Simulation summary

Within r²SCAN, AuVS2 (R-3m, No. 166) (P = 15 GPa) is found to have a density of states within about 0.2 eV of the Fermi level of 0.384 states/eV per atom and a mean Fermi velocity of 4.136 10⁵ m/s.